Mg5In (C2, no. 5), Zn-for-Mg substitution (site 5 of 5), 1-in-50 replacement / TM (remark: doubtful: it includes the strain energy of another functional's geometry) / substitutional energy 0.25 eV
TaW2Mo (P4/mmm, no. 123), Nb-for-Ta substitution, 1-in-8 replacement / PET-MAD-S 1.6 (machine-learned potential) / substitutional energy 0.18 eV
ordered InP0.75As0.25 (P3m1, no. 156), S-for-As substitution (site 1 of 2), 1-in-6 replacement / MACE-MPA-0 (machine-learned potential) / substitutional energy -0.38 eV
chalcopyrite CdSnP2 (I-42d), As substituting for Sn, 1 in 8 / HSE06 (remark: doubtful: it includes the strain energy of another functional's geometry) / substitutional energy 1.64 eV
B2 PdIn, Be-for-Pd substitution, 1-in-16 replacement / HSE06 (remark: doubtful) / substitutional energy 2.59 eV
ScNi2Sb (Fm-3m, no. 225), Ga-for-Sb substitution, 1-in-8 replacement / optB88-vdW / substitutional energy -0.49 eV
Ba3Mg2Zn (P4/mmm), Cd substituting for Zn, 1 in 4 / PBEsol / substitutional energy -0.35 eV
PdAl5 (I4/mcm, no. 140), Zn-for-Pd substitution, 1-in-8 replacement / r2SCAN (remark: doubtful) / substitutional energy 2.65 eV
BaMg2AgGe (I4mm, no. 107), Zn-for-Ge substitution, 1-in-5 replacement / HSE06 (remark: doubtful: it includes the strain energy of another functional's geometry) / substitutional energy 1.32 eV
Pb3O4 (P42/mbc), Au substituting for Pb (3-fold site), 1 in 12 / PBEsol / substitutional energy 3.40 eV
Mg6ZrS8 (I4/mmm), P substituting for S (6-fold site), 1 in 16 / PBEsol / substitutional energy 3.14 eV
delafossite YCuO2 (R-3m, no. 166), W-for-Cu substitution, 1-in-13 replacement / r2SCAN / substitutional energy 3.08 eV